DFT results

formula & symmetry & functional & remark & orientationally averaged effective hole mass (harmonic average) [m_e] \\
\hline
GeSi$_{2}$O$_{6}$ & No. 21 & AM05 & doubtful & 2.857 \\